Computed values

Within r2SCAN+U, chromium(III) metaphosphate (Cc) is found to have a mean spins with what they induce (Cr) of 3 μB.
CaScB2O6 (R-3) was studied in r2SCAN, where its mean spins with what they induce (O) equals 0.17 μB.
Co2O5P (I41/amd) was studied in r2SCAN, where its mean spins with what they induce (Co) equals 3.2 μB.
Within r2SCAN, InZnTiHf (P4mm) is found to have a mean spins with what they induce (Ti) of 1.22 μB.